Computed values

## low-density a-InGaZnO₄ model with ρ = 4.75 g·cm⁻³, O atom (bonded to 1 In, 1 Ga and 1 Zn; to 1 In, 1 Ga and 2 Zn without the defect; 1.49 Å from the defect) at an O vacancy holding one H (charge +1; as H on metal; the missing O was bonded to 2 In and 1 Ga; nearest metals Ga at 1.9 Å, In at 2.4 Å, In at 2.9 Å, Zn at 3.3 Å and Zn at 4.0 Å)
HSE06 on r²SCAN geometries results
remark: such values missed their lab check; a learned potential made the glass
¹⁷O QCC (C_Q): 5.03 MHz